{"compound": "InGaZnO4 in a low-density amorphous state at 5.53 g/cm³", "system": "Ga atom (with a share of the trapped electrons; neighbours O at 1.84, 1.90 and 1.93 Å; nearest metal Zn at 2.34 Å; 1.7 Å from the defect) at an O vacancy (charge 0; the missing O was bonded to 2 Ga and 3 Zn; nearest metals Zn at 1.7 Å, Ga at 1.7 Å, Ga at 2.3 Å, Zn at 2.4 Å and Zn at 2.5 Å)", "method": "HSE06 ΔSCF on r²SCAN geometries", "remark": "not checked against measurements; a learned potential made the glass", "Ga 2p BE shift vs. mean Ga BE of the defect-free film [eV]": -0.36}
{"compound": "amorphous In-Ga-O with In:Ga = 1:5", "system": "Ga atom (neighbours O at 1.92, 1.98, 1.99 and 2.02 Å; H at 1.61 Å; nearest metal Ga at 2.90 Å; 1.61 Å from the defect) at an O vacancy holding one H (charge -1; as H on metal; the missing O was bonded to 3 Ga; nearest metals Ga at 1.9 Å, Ga at 2.0 Å, Ga at 2.6 Å, Ga at 3.2 Å and Ga at 3.4 Å)", "method": "HSE06 ΔSCF on r²SCAN geometries", "remark": "not checked against measurements; a learned potential made the glass; metals trap two of the electrons, and in HSE06 such forms are almost never as stable as charge +1; without the cell's charged background, about 0.2 eV higher per unit of positive charge", "Ga 2p BE shift vs. mean Ga BE of the defect-free film [eV]": -0.29}
{"compound": "amorphous In-Ga oxide (In:Ga = 1:2)", "system": "Ga atom (with a share of the trapped electrons; neighbours O at 1.87, 1.89 and 1.93 Å; nearest metal In at 2.69 Å; 4.56 Å from the defect) at interstitial H (charge -1; as a hydroxyl; nearest metals Ga at 2.5 Å, In at 2.6 Å, Ga at 2.6 Å, In at 2.8 Å and Ga at 2.9 Å)", "method": "LAK ΔSCF on r²SCAN geometries", "remark": "not checked against measurements; a learned potential made the glass; metals trap two of the electrons, and in HSE06 such forms are almost never as stable as charge +1; includes a lasting rearrangement of the glass; without the cell's charged background, about 0.2 eV higher per unit of positive charge", "Ga 2p BE shift vs. mean Ga BE of the defect-free film [eV]": -0.30}
{"compound": "amorphous form of Ga2O3", "system": "Ga atom (with a share of the trapped electrons; neighbours O at 1.89, 1.94 and 1.95 Å; nearest metal Ga at 2.49 Å; 1.63 Å from the defect) at an O vacancy holding one H (charge -1; as H on metal; the missing O was bonded to 3 Ga; nearest metals Ga at 1.6 Å, Ga at 1.6 Å, Ga at 2.1 Å, Ga at 3.3 Å and Ga at 3.4 Å)", "method": "HSE06 ΔSCF on r²SCAN geometries", "remark": "not checked against measurements; a learned potential made the glass; metals trap two of the electrons, and in HSE06 such forms are almost never as stable as charge +1; without the cell's charged background, about 0.2 eV higher per unit of positive charge", "Ga 2p BE shift vs. mean Ga BE of the defect-free film [eV]": -0.17}
{"compound": "a-In–Ga–Zn–O with cation ratio In:Ga:Zn = 1:1:4", "system": "Ga atom (with a share of the trapped electrons; neighbours O at 1.89, 1.97 and 2.01 Å; nearest metal Zn at 2.45 Å; 1.55 Å from the defect) at an O vacancy (charge 0; the missing O was bonded to 1 Ga and 3 Zn; nearest metals Zn at 1.5 Å, Ga at 1.6 Å, Zn at 2.2 Å, Zn at 2.6 Å and Zn at 2.8 Å)", "method": "LAK ΔSCF on r²SCAN geometries", "remark": "not checked against measurements; a learned potential made the glass; includes a lasting rearrangement of the glass", "Ga 2p BE shift vs. mean Ga BE of the defect-free film [eV]": -0.24}
{"compound": "a-In–Ga–Zn–O with cation ratio In:Ga:Zn = 1:2:1", "system": "Ga atom (with a share of the trapped electrons; neighbours O at 1.88, 1.91, 1.98 and 2.15 Å; nearest metal In at 2.79 Å; 3.64 Å from the defect) at interstitial H (charge -1; as a hydroxyl; nearest metals Zn at 2.5 Å, Zn at 2.5 Å, Zn at 2.5 Å, Ga at 3.2 Å and Ga at 3.2 Å)", "method": "LAK ΔSCF on r²SCAN geometries", "remark": "not checked against measurements; a learned potential made the glass; metals trap two of the electrons, and in HSE06 such forms are almost never as stable as charge +1; includes a lasting rearrangement of the glass; without the cell's charged background, about 0.2 eV higher per unit of positive charge", "Ga 2p BE shift vs. mean Ga BE of the defect-free film [eV]": -0.41}
{"compound": "cubic In2O3", "system": "Ga_In-F_i pair, charge -1, on the In site with 6 O at 2.18 Å, atom: Ga with 6 O at 1.92 to 2.08 Å, part of the defect", "method": "HSE06 ΔSCF on r²SCAN geometries", "remark": "such values missed their lab check, which had only other elements", "Ga 2p core-level binding energy shift relative to substitutional Ga on the In site in charge state 0 [eV]": -0.46}
{"compound": "amorphous-SiO2/β-Ga2O3(010) stack", "system": "Ga atom (bonded to 4 O at 1.83 to 1.88 Å; 5.3 Å into the β-Ga2O3 from the interface) in a stack", "method": "PBEsol ΔSCF on HSE06 geometries", "remark": "atoms' shifts narrowly missed their lab check; one small model of the interface", "Ga 2p photoemission peak shift on the binding-energy scale, measured from the mean position inside the β-Ga2O3 [eV]": 0.16, "initial-state part of the Ga 2p shift (relative to the mean line inside the β-Ga2O3) [eV]": 0.15, "final-state (screening) part of the Ga 2p shift (relative to the mean line inside the β-Ga2O3) [eV]": 0.01}
{"compound": "amorphous In-Ga-Zn oxide (In:Ga:Zn = 1:3:2)", "system": "Ga atom (neighbours O at 1.82, 1.83 and 1.83 Å; H at 1.69 Å; nearest metal Zn at 2.98 Å; 1.69 Å from the defect) at an O vacancy holding two H (charge +2; as one H on metal and a hydroxyl; the missing O was bonded to 2 In, 1 Ga and 1 Zn; nearest metals Ga at 1.7 Å, In at 2.2 Å, Zn at 2.6 Å, In at 2.7 Å and Ga at 3.7 Å)", "method": "HSE06 ΔSCF on r²SCAN geometries", "remark": "not checked against measurements; a learned potential made the glass; without the cell's charged background, about 0.2 eV higher per unit of positive charge", "Ga 2p BE shift vs. mean Ga BE of the defect-free film [eV]": -0.09}
{"compound": "amorphous In-Ga-O with In:Ga = 1:1", "system": "Ga atom (neighbours O at 1.82, 1.83 and 1.90 Å; H at 1.62 Å; nearest metal Ga at 3.15 Å; 1.62 Å from the defect) at an O vacancy holding one H (charge +1; as H on metal; the missing O was bonded to 1 In and 2 Ga; nearest metals Ga at 1.7 Å, In at 2.2 Å, Ga at 2.8 Å, In at 3.4 Å and Ga at 3.6 Å)", "method": "LAK ΔSCF on r²SCAN geometries", "remark": "not checked against measurements; a learned potential made the glass; includes a lasting rearrangement of the glass; without the cell's charged background, about 0.2 eV higher per unit of positive charge", "Ga 2p BE shift vs. mean Ga BE of the defect-free film [eV]": 0.13}
{"compound": "SiO2 on the polar planes of GaN", "system": "Ga atom (bonded to 3 N at 2.02 to 2.06 Å and 1 Si at 2.62 Å; 1.6 Å from the defect's centre; 0.3 Å into the GaN from the interface at the Ga face (0001) of GaN) at an O vacancy (charge 0; 1.2 Å into the amorphous SiO2 from the interface at the Ga face (0001) of GaN) in a stack", "method": "r²SCAN ΔSCF on HSE06 geometries", "remark": "atoms' shifts narrowly missed their lab check; one small model of the interface", "Ga 2p XPS chemical shift relative to the average binding energy inside defect-free GaN [eV]": -0.12}
{"compound": "a-In–Ga–Zn–O with cation ratio In:Ga:Zn = 2:1:1", "system": "metal with a share of the trapped electrons at interstitial H (charge -1; with two electrons trapped on metals)", "method": "r²SCAN ΔSCF", "remark": "not checked against measurements; a learned potential made the glass; without the cell's charged background, about 0.2 eV higher per unit of positive charge; some sites may ionize in a larger cell; some sites aren't minima in HSE06; most sites include a lasting rearrangement of the glass; most sites are probably less stable than at charge +1", "ΔE_B(Ga 2p) relative to the Ga average in the defect-free film (mean of 5 sites where the atom is Ga) [eV]": -0.44, "lowest Ga 2p chemical shift from the mean gallium binding energy in the defect-free film (5 sites where the atom is gallium) [eV]": -0.78, "ΔBE(Ga 2p) relative to the Ga mean in the defect-free film (max of 5 Ga sites) [eV]": -0.15}
{"compound": "Si", "system": "Ga_Si-Cu_i pair, charge 0, atom: Ga with 4 Si at 2.33 to 2.45 Å and 1 Cu at 2.39 Å, part of the defect", "method": "HSE06 ΔSCF on r²SCAN geometries", "remark": "such values missed their lab check, which had only other elements; one k-point can split like atoms by about 0.3 eV", "Ga 2p core-level binding energy shift relative to substitutional Ga on the Si site in charge state -1 [eV]": 0.65}
{"compound": "Si3N4 on the polar faces of GaN", "system": "Ga atom (bonded to 3 N at 1.94 to 2.09 Å and 1 Ga at 2.67 Å; 1.8 Å from the defect's centre; 0.7 Å into the GaN from the interface at the Ga face (0001) of GaN) at an N vacancy (charge -1; 1.4 Å into the GaN from the interface at the Ga face (0001) of GaN) in a stack", "method": "PBEsol ΔSCF on HSE06 geometries", "remark": "atoms' shifts narrowly missed their lab check; one small model of the interface", "Ga 2p BE shift vs. the same atom without the defect [eV]": -0.69, "initial-state term of ΔE_B(Ga 2p) relative to the same atom in the defect-free model [eV]": -0.22, "ΔE_B^final(Ga 2p), screening term only, vs. the same atom without the defect [eV]": -0.47}
{"compound": "non-crystalline HfO2 layer over a non-crystalline InGa3Zn2O8 underlayer", "system": "Ga atom (bonded to 5 O at 1.83 to 2.11 Å; 2.2 Å from the defect's centre; 2.5 Å into the amorphous InGa3Zn2O8 from the interface) at an O vacancy (charge +2; 2.5 Å into the amorphous InGa3Zn2O8 from the interface) in a stack", "method": "r²SCAN ΔSCF on HSE06 geometries", "remark": "atoms' shifts narrowly missed their lab check; one small model of the interface; includes a wider rearrangement of the stack", "Ga 2p BE shift vs. the same atom without the defect [eV]": 0.80}
{"compound": "a-In–Ga–Zn–O with cation ratio In:Ga:Zn = 4:1:1", "system": "Ga atom (with a share of the trapped electrons; neighbours O at 1.84, 1.89 and 1.97 Å; nearest metal In at 2.71 Å; 2.24 Å from the defect) at an O vacancy holding one H (charge -1; as H on metal; the missing O was bonded to 2 In and 2 Ga; nearest metals Ga at 1.8 Å, Ga at 2.2 Å, In at 2.3 Å, In at 2.3 Å and Ga at 3.4 Å)", "method": "r²SCAN ΔSCF", "remark": "not checked against measurements; a learned potential made the glass; the structure isn't a minimum in HSE06; it may ionize in a larger cell; metals trap two of the electrons, and in HSE06 such forms are almost never as stable as charge +1; without the cell's charged background, about 0.2 eV higher per unit of positive charge", "Ga 2p BE shift vs. mean Ga BE of the defect-free film [eV]": -0.02}
{"compound": "amorphous In-Ga-Zn oxide (In:Ga:Zn = 3:1:1)", "system": "Ga atom (neighbours O at 1.83, 1.85, 1.88 and 1.93 Å; nearest metal In at 2.96 Å), defect-free, quenched sample 1", "method": "r²SCAN ΔSCF", "remark": "not checked against measurements; a learned potential made the glass", "Ga 2p BE shift vs. mean Ga BE of the defect-free film [eV]": -0.10}
{"compound": "amorphous Ga-Zn-O with Ga:Zn = 5:1", "system": "Ga atom (neighbours O at 1.88, 1.88, 1.90 and 2.28 Å; H at 1.61 Å; nearest metal Ga at 2.97 Å; 1.61 Å from the defect) at an O vacancy holding one H (charge +1; as H on metal; the missing O was bonded to 3 Ga; nearest metals Ga at 1.8 Å, Ga at 2.2 Å, Ga at 2.4 Å, Ga at 3.3 Å and Ga at 3.5 Å)", "method": "HSE06 ΔSCF on r²SCAN geometries", "remark": "not checked against measurements; a learned potential made the glass; without the cell's charged background, about 0.2 eV higher per unit of positive charge", "Ga 2p BE shift vs. mean Ga BE of the defect-free film [eV]": 0.29}
{"compound": "Al2O3-covered, cation-terminated In0.5Ga0.5As(001)", "system": "Ga atom (bonded to 3 As at 2.38 to 2.45 Å; 3.1 Å from the defect's centre; 3.1 Å into the In0.5Ga0.5As from the interface) at an As vacancy (charge +1; 4.8 Å into the In0.5Ga0.5As from the interface) in a stack", "method": "r²SCAN ΔSCF on HSE06 geometries", "remark": "atoms' shifts narrowly missed their lab check; one small model of the interface; the alloy is an ordered stand-in", "Ga 2p BE shift vs. the same atom without the defect [eV]": 0.63}
{"compound": "a-In–Ga–Zn–O with cation ratio In:Ga:Zn = 5:1:3", "system": "Ga atom (neighbours O at 1.82, 1.83, 1.84 and 1.88 Å; nearest metal Ga at 3.09 Å), quenched, defect-free, sample ID 1", "method": "r²SCAN ΔSCF", "remark": "not checked against measurements; a learned potential made the glass", "Ga 2p BE shift vs. mean Ga BE of the defect-free film [eV]": 0.34}
{"compound": "a-In–Ga–Zn–O with cation ratio In:Ga:Zn = 10:1:1", "system": "Ga atom (with a share of the trapped electrons; neighbours O at 1.84, 1.85 and 1.94 Å; nearest metal In at 2.81 Å; 2.66 Å from the defect) at interstitial H (charge -1; as a hydroxyl; nearest metals In at 2.6 Å, Ga at 2.7 Å, In at 2.7 Å, In at 2.7 Å and In at 2.8 Å)", "method": "r²SCAN ΔSCF", "remark": "not checked against measurements; a learned potential made the glass; it may ionize in a larger cell; metals trap two of the electrons, and in HSE06 such forms are almost never as stable as charge +1; without the cell's charged background, about 0.2 eV higher per unit of positive charge", "Ga 2p BE shift vs. mean Ga BE of the defect-free film [eV]": -0.61}
{"compound": "a-In–Ga–Zn–O with cation ratio In:Ga:Zn = 4:2:3", "system": "Ga atom (neighbours O at 1.87, 1.89, 1.93 and 1.94 Å; H at 1.81 Å; nearest metal In at 3.02 Å; 1.81 Å from the defect) at interstitial H (charge -1; as H on metal; nearest metals Ga at 1.8 Å, In at 1.8 Å, Zn at 2.5 Å, In at 2.8 Å and Ga at 2.8 Å)", "method": "LAK ΔSCF on r²SCAN geometries", "remark": "not checked against measurements; a learned potential made the glass; usually not the lowest form at this charge; without the cell's charged background, about 0.2 eV higher per unit of positive charge", "Ga 2p BE shift vs. mean Ga BE of the defect-free film [eV]": 0.07}
{"compound": "amorphous In-Ga-O with In:Ga = 3:1", "system": "Ga atom (with a share of the trapped electrons; neighbours O at 1.82, 1.88 and 2.00 Å; H at 1.55 Å; nearest metal Ga at 2.76 Å; 1.55 Å from the defect) at an O vacancy holding one H (charge -1; as H on metal; the missing O was bonded to 1 In and 2 Ga; nearest metals Ga at 1.7 Å, Ga at 1.9 Å, In at 2.0 Å, In at 3.2 Å and Ga at 3.2 Å)", "method": "LAK ΔSCF on r²SCAN geometries", "remark": "not checked against measurements; a learned potential made the glass; it may ionize in a larger cell; metals trap two of the electrons, and in HSE06 such forms are almost never as stable as charge +1; without the cell's charged background, about 0.2 eV higher per unit of positive charge", "Ga 2p BE shift vs. mean Ga BE of the defect-free film [eV]": -0.10}
{"compound": "a-In–Ga–Zn–O with cation ratio In:Ga:Zn = 1:4:1", "system": "Ga atom (neighbours O at 1.84, 1.93, 1.96 and 2.08 Å; H at 1.60 Å; nearest metal Ga at 2.86 Å; 1.6 Å from the defect) at interstitial H (charge -1; as H on metal; nearest metals Ga at 1.6 Å, Ga at 1.7 Å, Ga at 2.9 Å, Ga at 3.1 Å and Ga at 3.2 Å)", "method": "r²SCAN ΔSCF", "remark": "not checked against measurements; a learned potential made the glass; usually not the lowest form at this charge; without the cell's charged background, about 0.2 eV higher per unit of positive charge", "Ga 2p BE shift vs. mean Ga BE of the defect-free film [eV]": -0.19}